First-principles data

| Crystal | System | Theory | Remark | Shortest bond from adsorbate Si to surface Ta [Å] | Shortest bond from adsorbate Cl to surface Ta [Å] | Largest change in Si-Cl bond length on adsorption [Å] | Largest change in Si-H bond length on adsorption [Å] |
|---|---|---|---|---|---|---|---|
| SiHCl3/cubic TaN(100) adsorption system (bare surface, distorted) | adsorbed as the whole molecule, 0.65 per square nanometre | r2SCAN+rVV10 | partly dissociated, with a bond stretched by over 18%; the thin slab distorts; the surface is metastable, as it has a lower form; at best metastable, as a reacted form is lower in r2SCAN+rVV10 | 2.72 | 2.52 | 0.421 | 0.022 |